We ran HSE on interstitial Cr in Ge4SeS3 (P-1) (an ordered alloy) (remark: this charge state isn't settled) and found that its dNN(Cr–S) at q = -1 is 2.28 Å.